Task: estimate the GGA-PBEsol result for ordered PbZr$_{0.5}$Hf$_{0.5}$O$_{3}$ (space group Pm).
Answer: shortest interatomic distance involving Pb 2.367 Å

Task: estimate the r2SCAN meta-GGA result for PbZrO3 (space group Amm2) (remark: doubtful).
Answer: shortest interatomic distance involving Pb 2.355 Å